Q: What does B3LYP-D4/C-PCM give for the intermediate in the aqueous oxidation of the Si-Si bond of SiH3-SiH3 (a cluster model of silicon) by H2O2 (2 further explicit waters, etchant at 1 mol/L, multistep oxidation; at this point: with the bond whole)?
A: The Si-Si distance (bond to the leaving group) is 2.351 Å.

Q: What does HSE06 give for Nb on Zn's site in Zn4SeS3 (space group P-43m) (an ordered alloy)?
A: The distance from the Nb atom to its nearest neighbour, S (charge +3) is 2.30 Å, the displacement of the Nb atom from the lattice site (charge +3) is 0.02 Å, the distance from the Nb atom to its nearest neighbour, S (charge +2) is 2.35 Å, the displacement of the Nb atom from the lattice site (charge +2) is 0.06 Å, the distance from the Nb atom to its nearest neighbour, S (charge +1) is 2.42 Å and the displacement of the Nb atom from the lattice site (charge +1) is 0.05 Å.

Task: estimate the ωB97M-V//ωB97X-D3(BJ) result for the pre-reaction complex of the gas-phase ligand exchange RhCl(PF3)2 + SiH2I2 → RhI(PF3)2 + SiH2ClI (spin multiplicity 1) (remark: not checked against measurements).
Answer: enthalpy at 298 K relative to the separated reactants -93.0 kJ/mol

Q: What does r²SCAN+rVV10 give for an F atom (bonded to Si of the surface) of reacted BF3 (split into BF2 (on N and Si) and F (on Si)) on β-Si$_3$N$_4$ (0001) surface without adsorbates (coverage 0.67 per nm²) (remark: the surface is metastable, as it has a lower form; other products may be lower)?
A: The bond length F-Si (to the surface) is 1.57 Å and the height above the adsorbate-free surface's top heavy atom is 1.1 Å.

Q: What does HSE06 ΔSCF on r²SCAN+rVV10 geometries give for a C atom (in C9H23HfN3; bonded to 3 H and N; one of 3 alike) of the adsorbed product of the step O-Hf(NEtMe)3* + O → O-Hf(NEtMe)2(NMeCHMe)* + OH (earlier: Hf(NEtMe)4 binds at O-H and loses NEtMe as HNEtMe) on surface-hydroxylated m-HfO$_2$($\bar{1}$11) (2.3 OH_t and 2.3 OH_br per nm²) (coverage 0.76 per nm²) (remark: not checked against measurements; the product may have lower forms)?
A: The core-level C 1s binding-energy shift (relative to C bonded to 3 H and N in gaseous Hf(NEtMe)4, a mean over 4 such atoms) is -0.55 eV.

Task: estimate the RPBE+D4 result for diffusion of the pair of substitutional S and a vacancy on Si sites in bulk C54 TiSi2 (remark: the same calculation in r2SCAN missed its lab check).
Answer: migration barrier 1.07 eV

Q: What does r²SCAN+rVV10 give for polar orthorhombic (Pca21) Hf0.5Zr0.5O2 with C on 3.12% of the anion sites and compensating vacancies on 3.12% of the O sites (stress-free, one quasi-random Hf16Zr16C2O60 cell, lowest unconstrained path found for polarization reversal in 32 formula units) (remark: not checked against measurements)?
A: The switching barrier is 44.4 meV per formula unit.

Task: estimate the HISS result for O_i point defect near the interface of a-Al$_2$O$_3$ on a-In$_3$GaZn$_2$O$_8$ (2.2 Å into the amorphous Al2O3 from interface 1, bonded to 1 Al + 1 In + 1 O at charge +2, bonded to 2 Al + 1 In at charge -2) (remark: one site in one model; shallow levels aren't counted; the defect moves or rebonds away from this site; its depth differs with its charge).
Answer: stable charge with the Fermi level at the VBM of amorphous In3GaZn2O8 2 e and stable charge with the Fermi level at the CBM of amorphous In3GaZn2O8 -2 e

Task: estimate the HSE06 on r²SCAN geometries result for an O atom (bonded to 2 Ga and 1 Zn; to 3 Ga and 1 Zn without the defect; 3.08 Å from the defect) at interstitial H (charge -1; as a hydroxyl; nearest metals Ga at 2.2 Å, Ga at 2.7 Å, Ga at 2.7 Å, Ga at 2.8 Å and In at 3.0 Å) in non-crystalline In–Ga–Zn oxide with [In]:[Ga]:[Zn] = 1:4:1 (remark: such values missed their lab check; a learned potential made the glass; metals trap two of the electrons, and in HSE06 such forms are almost never as stable as charge +1; includes a lasting rearrangement of the glass).
Answer: quadrupole coupling C_Q of ¹⁷O -3.35 MHz

Task: estimate the HSE06-D3(BJ) result for the band of the Si-O stretch of OH bonded to Si (mixed with the motion of the slab's own bonds; one mode per cell) at the reacting site after the step O-HfCl3* + H2Se → O-HfCl2(SeH)* + HCl (earlier: HfCl4 binds at O-H and loses Cl as HCl) on α-cristobalite SiO2(101) with 4.9 single silanols per nm² (1.6 nm² cell) (remark: the product may have lower forms).
Answer: mean length of the stretching bonds 1.611 Å

Q: What does r²SCAN ΔSCF on r²SCAN+rVV10 geometries give for a surface Ni atom (bonded to 5 Si, and to Cl of the adsorbate; 0.2 Å above the adsorbate-free surface's top heavy atom) beside reacted WCl5 (split into Cl4W (on Ni and Si) and Cl (on Si)) on bare NiSi(010), in the setting Pnma, whose b is the shortest axis (coverage 0.89 per nm²) (remark: its lab check passed, but had no case like this; the thin slab distorts; the surface is metastable, as it has a lower form; its calibration, in a metal, may not carry over; other products may be lower)?
A: The core-level Ni 2p3/2 binding energy (from the Fermi level, calibrated to one measured line) is 852.53 eV.

Task: estimate the PBE0-D3(BJ)//ωB97X-D3(BJ) result for the post-reaction complex of the ligand exchange Nb(CH$_3$)$_2$F$_3$ + Al(CH$_3$)$_3$ → Nb(CH$_3$)$_3$F$_2$ + Al(CH$_3$)$_2$F in the gas phase (singlet) (remark: not checked against measurements).
Answer: enthalpy at 298 K relative to the separated reactants -120.8 kJ/mol

Q: What does PBEsol on r²SCAN+rVV10 geometries give for a wurtzite ZnO(0001) capacitor with N-terminated WN(0001) electrodes under short-circuit boundary conditions (8 cation planes thick, NiAs-type WN strained to fit the film, abrupt single-domain model) (remark: the same calculation in HSE06 missed its lab check; an electrode reconstructed; a band edge is near the Fermi level in r2SCAN+rVV10, so carriers may spill into the film)?
A: The electron barrier (interface that the polarization points away from) is -0.21 eV, the electron barrier (interface that the polarization points toward) is 0.05 eV, the hole barrier (interface that the polarization points away from) is 0.91 eV and the hole barrier (interface that the polarization points toward) is 0.66 eV.

Task: estimate the HSE06 result for S on Ge's site next to Sb on Ge's site in diamond-cubic Ge (space group Fd-3m) (in its lowest form at each charge).
Answer: change in formation energy at a hydrostatic volume change of -1.5% (charge +1, Fermi level at the valence band top) 78 meV, change in formation energy at a hydrostatic volume change of +1.5% (charge +1, Fermi level at the valence band top) -79 meV, change in formation energy at -2% biaxial strain in the (001) plane in the most favourable orientation (charge +1, Fermi level at the valence band top) 208 meV, change in formation energy at +2% biaxial strain in the (001) plane in the most favourable orientation (charge +1, Fermi level at the valence band top) 16 meV, change in formation energy at -1% strain under uniaxial stress along [110] in the most favourable orientation (charge +1, Fermi level at the valence band top) 58 meV and change in formation energy at +1% strain under uniaxial stress along [110] in the most favourable orientation (charge +1, Fermi level at the valence band top) -34 meV

Q: What does PBEsol (partly with r²SCAN force constants) + T-matrix and Boltzmann transport give for Pb on In's site in zinc-blende InAs (space group F-43m) (charge +1, no free-carrier scattering, 1e20 defects/cm³) (remark: the same calculation in r2SCAN missed its lab check on dopants that give free carriers; the defect's scattering is probably a little low; the host's gap nearly or wholly closes in this functional)?
A: The lattice thermal conductivity at 300 K (free paths limited by boundaries to 20 nm) is 2.78 W/(m K), the lattice thermal conductivity at 300 K (free paths limited by boundaries to 100 nm) is 5.53 W/(m K) and the lattice thermal conductivity at 300 K (free paths limited by boundaries to 1000 nm) is 10.2 W/(m K).

Q: What does rev-vdW-DF2 give for the band of the umbrella of CH3 bonded to O (one mode per cell) at the reacting site before the step OMe* → H2C=O* + H* (earlier: OMe is adsorbed alone) on bare Mo(110) (1.1 nm² cell) (remark: not checked against measurements)?
A: The infrared intensity (per cell, field normal to the surface) is 3.4 km/mol.

Task: estimate the HSE06 result for nitrogen vacancy near the SiO$_2$/GaN(1$\bar{1}$00) interface (0.5 Å into the GaN from interface 1, at a site bonded to 3 Ga + 1 Si) (remark: one site in one model; one charge is only metastable; this method missed its lab check).
Answer: vertical level above valence band of GaN (charge -2 to -1) 3.41 eV, relaxation energy after the vertical transition (charge -2 to -1) 0.72 eV and mass-weighted displacement ΔQ between the charge states (-1/-2) 2.9 amu^½ Å

Task: estimate the r²SCAN+rVV10 result for Ca (single atom) / free-standing pristine 1L 1T-SnS$_2$ (remark: this method missed its lab check; a lower state that displaces an atom of the sheet isn't counted).
Answer: binding energy (at its deepest site, against the free atom, positive if bound) 4.11 eV and energy relative to bulk Ca (at its deepest site) -1.87 eV

Task: estimate the HSE06 result for polar orthorhombic (Pca21) HfO2 with N on 3.12% of the anion sites and H on 3.12% of the anion sites (stress-free, Hf32O60N2H2 cell) (remark: not checked against measurements).
Answer: mean optical permittivity 4.53

Q: What does LDA give for the AbC AbC-stacked SnSSe/SnS$_2$ heterobilayer with SnSSe on top, ordered Se-Sn-S from the bottom (sites lettered from the bottom, anions in capitals, strained to a common lattice) (remark: not checked against measurements)?
A: The valence band maximum relative to the vacuum above is -6.314 eV and the conduction band minimum relative to the vacuum above is -5.622 eV.

Task: estimate the PBEsol (partly with r²SCAN force constants) + T-matrix result for interstitial nickel (Ni$_\text{i}$) in InP (charge +1, 1 unpaired electron) (remark: not checked against measurements; the defect's scattering is probably a little low; a charged defect's resonance can depend on the cell's size; leaves out scattering by the defect's spin or reorientation; from a small supercell, whose images affect the defect strongly; sensitive to a small gap between the defect's levels).
Answer: lowest resonant phonon-scattering frequency (sharp or broad, from the scattering phase shifts) 1.4 THz

Q: What does rev-vdW-DF2 give for adsorbed CH$_3$CH$_2$CH$_3$ on Co/Si-terminated CoSi$_2$(110) (remark: this method missed its lab check on binding energies)?
A: The harmonic free energy of adsorption at 10 Pa (200 °C) is 0.71 eV, the harmonic free energy of adsorption at 10 Pa (300 °C) is 0.92 eV and the harmonic free energy of adsorption at 10 Pa (400 °C) is 1.14 eV.

Task: estimate the DD-PBE0 on HSE06 geometries result for the scandium-calcium pair (Sc$_\text{Al}$–Ca$_\text{Al}$) in AlN (charge 0, spin 1/2, about C1 symmetry, nucleus: Ca with 4 N at 2.18 to 2.23 Å, part of the defect, 2.23 Å from the atom with the most spin).
Answer: quadrupole coupling eQVzz/h of ⁴³Ca -3.85 MHz and net spin on the atom (in its Voronoi cell) 0.047 electrons

Task: estimate the binary-encounter-Bethe (BEB) theory on G0W0 levels//ωB97X-D3(BJ) result for gaseous MgCl(NEtMe) (name: chloro(ethylmethylamido)magnesium) (remark: not checked against measurements).
Answer: electron energy at the peak of the ionization cross section 68 eV